a single Ti adatom at an A step (with a square microfacet) of Al(111) was studied in RPBE (remark: the same calculation in r2SCAN+rVV10 missed its lab check on barriers; the adatom is metastable, as it's lower once it enters or rearranges the surface), where its terrace hopping barrier, upper terrace equals 0.135 eV, its step-edge diffusion barrier (hopping along the step's foot) equals 0.344 eV, its Ea for step descent by hopping (initial state at the upper step edge) equals 0.872 eV, its Ehrlich–Schwoebel barrier for hopping (step-descent saddle energy minus terrace saddle energy) equals 0.628 eV, its step-down diffusion barrier via atomic exchange, relative to the upper-edge site equals 0.014 eV and its saddle-point energy for step descent by exchange relative to the terrace-diffusion saddle point equals -0.229 eV.
adsorbed BF3 on rutile TiO2(110) after chlorination to 2.6 terminal plus 2.6 bridging Cl per nm² (molecular adsorption, coverage 0.87 nm⁻²) was studied in ωB97M-V//r2SCAN+rVV10 (remark: not checked against measurements; depends on the slab's thickness), where its adsorption energy (negative if bound) equals -0.86 eV.